With DFT (PBEsol), we obtain for a neutral missing K atom in K2HfPoO6 (space group Fm-3m, No. 225) (30-atom supercell, referenced to the pure elements) an E_form of 4.71 eV.
With PET-OMAD-S (machine-learned potential), we obtain for a neutral Cu antisite on the Mg site (next to 1 Cu, 12 Mg and 1 Y) in Mg11YCu (space group C2/m, No. 12) (52-atom supercell, referenced to the pure elements) an E_form of 0.40 eV.
Calculations on a neutral missing Cl atom in Rb2ReCl6 (space group Fm-3m, No. 225) (36-atom supercell, referenced to the pure elements) with DFT (PBEsol) (remark: not the ground state) yield an E_form of 2.97 eV.
With DFT (PBEsol), we obtain for a neutral missing Sr atom in Sr2Pt3AgAl4 (space group P-4m2, No. 115) (30-atom supercell, referenced to the pure elements) an E_form of 3.15 eV.
With vdW-DF3-opt2, we obtain for a neutral missing Mg atom (site 2 of 2) in Mg2Cd3Te5 (space group Cm, No. 8) (30-atom supercell, referenced to the pure elements) (remark: doubtful: it includes the strain energy of another functional's geometry) an E_form of 3.63 eV.
Calculations on a neutral As antisite on the Ga site (site 2 of 3) in In4Ga3As7 (space group P1, No. 1) (28-atom supercell, referenced to the pure elements) with DFT (LDA) (remark: doubtful: it includes the strain energy of another functional's geometry) yield an E_form of 1.76 eV.
With TM, we obtain for a neutral missing P atom in Pt4InP (space group P4/mmm, No. 123) (24-atom supercell, referenced to the pure elements) (remark: doubtful: it includes the strain energy of another functional's geometry) an E_form of 3.29 eV.
With DFT (r2SCAN), we obtain for a neutral Sc antisite on the Hf site (next to 4 Ti and 8 Zr) in ScHf2Zr4Ti (space group P4/mmm, No. 123) (32-atom supercell, referenced to the pure elements) an E_form of -0.02 eV.
Calculations on a neutral Ir-on-B antisite in Ir3B2 (space group Fdd2) (30-atom cell, Ir-rich) with r²SCAN+SOC (remark: doubtful: it includes the strain energy of another functional's geometry) yield an E_form of 4.28 eV.
With PET-OMAD-S (machine-learned potential), we obtain for a neutral missing Hf atom in HfTaAl4 (space group F-43m, No. 216) (48-atom supercell, referenced to the pure elements) an E_form of 3.17 eV.
With DFT (r2SCAN), we obtain for a neutral Ta vacancy in Ta4NiAl (space group P4/mcc) (24-atom cell, from the pure elements) an E_form of 3.76 eV.
Calculations on a neutral missing Mg atom (12-fold site) in Mg2Rh (space group Cmcm, No. 63) (magnesium-rich, 36 atoms/cell) with SevenNet-l3i5 (machine-learned potential) yield an E_form of 0.50 eV.
With PET-OMat-S (machine-learned potential), we obtain for a neutral missing Zr atom (next to 8 Au and 4 Zr) in Zr3Au2In (space group P4/mmm, No. 123) (24-atom supercell, referenced to the pure elements) an E_form of 1.82 eV.
With DFT (PBEsol), we obtain for a neutral Zn antisite on the Mg site in MgZn2S3 (space group I-4m2, No. 119) (30-atom supercell, referenced to the pure elements) an E_form of 1.15 eV.
With DFT (PBEsol), we obtain for a neutral missing Pb atom (site 3 of 5) in Pb8Se3Te5 (space group P2/m, No. 10) (32-atom supercell, referenced to the pure elements) an E_form of 2.04 eV.
Calculations on a neutral P antisite on the Al site (next to 3 As and 1 P) in Al6PAs5 (space group C222, No. 21) (48-atom supercell, referenced to the pure elements) with DFT (PBEsol) yield an E_form of 2.65 eV.
With DFT (r2SCAN), we obtain for a neutral missing Se atom (site 2 of 3) in As2Se3 (space group C2/m, No. 12) (arsenic-rich, 30 atoms/cell) (remark: doubtful: it includes the strain energy of another functional's geometry) an E_form of 0.80 eV.
Calculations on a neutral missing N atom (next to 4 B) in AlBN2 (space group P-4m2, No. 115) (32-atom supercell, referenced to the pure elements) with LAK (remark: doubtful: it includes the strain energy of another functional's geometry) yield an E_form of 6.86 eV.
With DFT (r2SCAN), we obtain for a neutral W antisite on the Mo site (next to 4 Mo and 4 W) in WMo3 (space group P4/mmm, No. 123) (molybdenum-rich, 32 atoms/cell) an E_form of 0.02 eV.
Calculations on a neutral Ir antisite on the Mo site in TaMoIr2Co4 (space group Amm2, No. 38) (32-atom supercell, referenced to the pure elements) with DFT (PBEsol) yield an E_form of 1.13 eV.
Calculations on a neutral Cu vacancy in AgCu2Cl4 (space group P-42m) (28-atom cell, from the pure elements) with vdW-DF (remark: doubtful) yield an E_form of 1.47 eV.
With hybrid DFT (HSE06), we obtain for a neutral missing Te atom (site 1 of 3) in Pb6S2SeTe3 (space group C2, No. 5) (36-atom supercell, referenced to the pure elements) (remark: doubtful: it includes the strain energy of another functional's geometry) an E_form of 2.09 eV.
Calculations on a neutral Al antisite on the In site in In2Al2P3As (space group Cmm2, No. 35) (32-atom supercell, referenced to the pure elements) with DFT (PBEsol) yield an E_form of -0.66 eV.
Calculations on a neutral missing Ca atom in CaGeO3 (space group R-3, No. 148) (40-atom supercell, referenced to the pure elements) with MACE-MPA-0 (machine-learned potential) yield an E_form of 6.82 eV.